Crystal; Method; Closest P(ads)–Rh(surf) contact [Å]; Intra-adsorbate P–H bond length [Å]
Rh(100) with adsorbed PH; rev-vdW-DF2; 2.31; 1.43